Simulation summary

When B1 O4 Ta1 (I41/amd) is calculated with r2SCAN with the gap of HSE06, with independent particles, the max. principal optical refractive index extrapolated to zero photon energy is 2.13 and the WDD single-effective-oscillator energy Eo is 10.3 eV.
We ran r2SCAN with the gap of HSE06, with independent particles on actinium aluminum oxide (AcAlO3) (Pm-3m) and found that its max. principal optical refractive index extrapolated to zero photon energy is 1.98 and its WDD single-effective-oscillator energy Eo is 12.0 eV.
When ordered Mg0.125Cd0.875Te (F-43m) is calculated with r2SCAN+rVV10 with the gap of HSE06, with independent particles, the max. principal optical refractive index extrapolated to zero photon energy is 2.62 and the WDD single-effective-oscillator energy Eo is 4.5 eV.
We ran r2SCAN+rVV10 with the gap of HSE06, with independent particles on AlSiSe3 (P-31m) and found that its max. principal optical refractive index extrapolated to zero photon energy is 2.81 and its WDD single-effective-oscillator energy Eo is 5.4 eV.
When Ga1 Lu3 Mg2 O12 Ti2 (I41/acd) is calculated with r2SCAN with the gap of HSE06, with independent particles, the max. principal optical refractive index extrapolated to zero photon energy is 1.96 and the WDD single-effective-oscillator energy Eo is 10.2 eV.
When Sr3CaY2MgSn5O18 (P21/m) is calculated with r2SCAN with the gap of HSE06, with independent particles, the max. principal optical refractive index extrapolated to zero photon energy is 1.95 and the WDD single-effective-oscillator energy Eo is 10.1 eV.
When CuAlSi2N4 (Pc) is calculated with r2SCAN+rVV10 with the gap of HSE06, with independent particles, the max. principal optical refractive index extrapolated to zero photon energy is 2.14 and the WDD single-effective-oscillator energy Eo is 9.5 eV.
When beryllium gallium aluminum oxide (BeGaAlO4) (Pnma) is calculated with r2SCAN with the gap of HSE06, with independent particles, the max. principal optical refractive index extrapolated to zero photon energy is 1.77 and the WDD single-effective-oscillator energy Eo is 13.2 eV.
When Al6 As4 Ga3 Sb5 (C2) is calculated with r2SCAN+rVV10 with the gap of HSE06, with independent particles, the max. principal optical refractive index extrapolated to zero photon energy is 3.21 and the WDD single-effective-oscillator energy Eo is 4.1 eV.
We ran r2SCAN with the gap of HSE06, with independent particles on lithium indium sulfide (LiInS2) (Fd-3m) and found that its max. principal optical refractive index extrapolated to zero photon energy is 2.45 and its WDD single-effective-oscillator energy Eo is 6.4 eV.
When thorite (ThSiO4) is calculated with r2SCAN with the gap of HSE06, with independent particles, the max. principal optical refractive index extrapolated to zero photon energy is 1.84 and the WDD single-effective-oscillator energy Eo is 12.0 eV.